amorphous oxide with a metal composition of In:Ga:Zn = 1:2:1, Ga atom (bonded to 4 O; to 5 O without the defect; 2.38 Å from the defect) at an O vacancy (charge 0; the missing O was bonded to 2 Ga and 2 Zn; nearest metals Ga at 1.3 Å, Zn at 1.8 Å, Zn at 2.0 Å, Ga at 2.4 Å and Ga at 3.2 Å) by DFT (r2SCAN) (remark: not checked against measurements; a learned potential made the glass; includes a lasting rearrangement of the glass; with the core hole its sign may differ) → Ga 1s XPS binding energy shift (initial-state approximation) referenced to the mean of all Ga sites in the defect-free film 0.46 eV, initial-state Ga 1s core-level binding energy shift relative to the same atom in the defect-free structure 0.05 eV
wurtzite ZnO with Li on 8.33% of the cation sites and compensating vacancies on 4.17% of the O sites, stress-free, one quasi-random Zn44Li4O46 cell, uniform polarization reversal through the layered hexagonal structure by r2SCAN+rVV10 (remark: not checked against measurements) → energy barrier for polarization reversal 80.9 meV per formula unit, relative energy of the reversed state (initial state = 0, dopants not redistributed) 16.8 meV per formula unit, spontaneous polarisation along c, taken as half the switched charge 81.3 μC cm⁻²
amorphous InGaZnO4 with a low mass density of 5.24 g cm⁻³, O atom (neighbours Zn at 1.92 Å (which has 4 O), Zn at 1.97 Å (4 O), Zn at 2.13 Å (4 O), In at 2.17 Å (6 O)), defect-free, quenched sample 5, 1 eV broadening, energy scale calibrated to ZnO's measured peak by LAK with a full core hole on r2SCAN geometries (remark: not checked against measurements; a learned potential made the glass) → O K-edge XAS peak cross-section (1st of 2 peaks) 1.14 Mb, O K-edge absorption cross section at the 2nd of 2 peaks 0.47 Mb
the second intermediate in the aqueous cleavage of the Si-O bond of Si(OH)F2-OSiH3 (a cluster model of SiO2) by H3PO4, no further explicit waters, etchant at 1 mol/L, associative path; at this point: adduct by ωB97M-V/SMD//B3LYP-D4 → Si–O(leaving group) Wiberg bond index 0.38, IAO partial charge of the central Si 2.00 e, intrinsic atomic orbital (IAO) charge of the departing oxygen -0.84 e
monoclinic hafnium oxide, Al-S pair (Al_Hf–S_O), charge 0, spin 1/2, on the O site with 3 Hf at a mean 2.08 Å, about C1 symmetry, nucleus: Hf with 7 O at 2.04 to 2.27 Å, 3.53 Å from the atom with the most spin by r2SCAN on HSE06 geometries (remark: this charge is never the stable one) → ∫(ρ↑ − ρ↓) dV over the atom's Voronoi cell -0.002 electrons
(100)-oriented Si0.5Ge0.5 with a 2×1 surface whose dimer atoms each carry one Cl, etch step (*Si)SiCl3 + HCl(g) → *SiH + SiCl4(g) (HCl breaking the last Si-Si back bond; once the site has reacted with 2 HCl), at the Si that starts bonded to Cl at 2.04, Cl at 2.04, Cl at 2.04 and Si at 2.38 Å, whose 2.38 Å bond breaks, 1.22 nm² cell by r2SCAN+rVV10 (remark: includes the strain of a crowded layer; may include the relief of strain in an etched pit; one random arrangement of the alloy) → ΔZPE of reaction (isolated reactants to isolated products) 0.04 eV
amorphous oxide of In and Ga in the atomic ratio 1:1, O atom (bonded to 3 In and 1 Ga; to 2 In and 1 Ga without the defect; 2.74 Å from the defect) at an O vacancy holding two H (charge 0; as two H on metals; the missing O was bonded to 3 Ga; nearest metals Ga at 1.6 Å, Ga at 2.1 Å, Ga at 2.4 Å, In at 3.3 Å and Ga at 3.4 Å) by DFT (r2SCAN) (remark: such values missed their lab check; a learned potential made the glass; includes a lasting rearrangement of the glass) → C_Q (e²qQ/h) of ¹⁷O 2.91 MHz, quadrupolar asymmetry parameter ηQ 0.33
polar Pca2₁ phase of HfO2 with 3.12 cat.% Al and 3.12 cat.% V, stress-free, one quasi-random Hf30AlVO64 cell, uniform polarization reversal with the polar and spacer layers swapping roles by r2SCAN+rVV10 → volume per cation site (TS) 34.69 Å^3, calculated VBM–CBM gap (at the transition state) 2.30 eV
wurtzite Zn0.67Mg0.33O with indium substituted on 4.17% of cation sites and a compensating cation-vacancy concentration of 2.08% of cation sites, stress-free, one quasi-random Zn29Mg16In2O48 cell, single domain by r2SCAN+rVV10 (remark: not checked against measurements) → piezoelectric coefficient e31 -0.59 C m⁻², piezoelectric coefficient e15 -0.44 C m⁻², piezoelectric modulus e31,f of a laterally clamped film -1.75 C m⁻²
amorphous In-Zn oxide (In:Zn = 1:1), O atom (neighbours Zn at 1.99 Å (which has 4 O), Zn at 2.05 Å (4 O), Zn at 2.06 Å (4 O), In at 2.26 Å (5 O)), defect-free, quenched sample 6, 1 eV broadening, energy scale calibrated to ZnO's measured peak by r2SCAN with half a core hole (remark: such values missed their lab check; a learned potential made the glass) → O K-edge onset energy (σ = 0.25 Mb) 531.34 eV, E_centroid (O K-edge XAS, 528–548 eV) 538.47 eV, O K-edge XAS peak position (1st of 3 peaks) 533.7 eV, O K-edge absorption peak energy (2nd of 3 peaks) 535.2 eV, O K-edge XANES peak position (peak 3 of 3) 541.5 eV
otherwise clean InN(10-10), reaction C2H5* → H* + C2H4(g) (β-hydride elimination; the group's β H atom goes to a surface N atom that is three or more bonds from its site) at two bonded surface atoms (In-C2H5 and N-H), 1.61 nm² cell by HSE06-D3(BJ)//r2SCAN+rVV10 (remark: not checked against measurements) → activation energy Ea 1.34 eV
wurtzite GaN with Li on 4.17% of the cation sites and Ta on 4.17% of the cation sites, stress-free, one quasi-random Ga44Li2Ta2N48 cell by hybrid DFT (HSE06) (remark: not checked against measurements) → low-frequency dielectric constant for E ⊥ c, clamped cell 9.73, static relative permittivity εr along c at constant strain 11.13